BaIrNiSi2 (I-4m2), Co substituting for Ni, 1 in 5 by OFR2 (remark: doubtful: it includes the strain energy of another functional's geometry) -> substitution energy -0.08 eV
cubic MnAl (Pm-3m, cubic), Au atom occupying a Mn lattice site, 1 in 16 by r2SCAN meta-GGA -> substitution energy -0.01 eV
RhCo4Al5 (P4/mmm), Cu substituting for Rh, 1 in 4 by PET-OMat-S (machine-learned potential) -> substitution energy 1.74 eV
orthorhombic Sc₄AgAl₃ (Pmmm, orthorhombic), La atom occupying a Sc lattice site (next to 8 Al), 1 in 16 by r2SCAN meta-GGA -> substitution energy 0.85 eV
orthorhombic Sr₂IrPt₃Ga₄ (C222, orthorhombic), Sn atom occupying a Ga lattice site (site 3 of 3), 1 in 12 by HSE06 hybrid DFT (remark: doubtful: it includes the strain energy of another functional's geometry) -> substitution energy 0.52 eV
Mo2S3Te (P-3m1), Br substituting for Te, 1 in 6 by PET-MAD-S 1.6+D3(BJ) (machine-learned potential) -> substitution energy -0.02 eV
trigonal Sn₅Ge₇ (P3, trigonal), Mn atom occupying a Sn lattice site (next to 1 Ge and 3 Sn), 1 in 15 by MACE-MPA-0 (machine-learned potential) -> substitution energy 1.57 eV
tetragonal BaSr₂AlO₄F (I4/mcm, tetragonal), Bi atom occupying a Sr lattice site, 1 in 8 by DFT (PBEsol) -> substitution energy 5.99 eV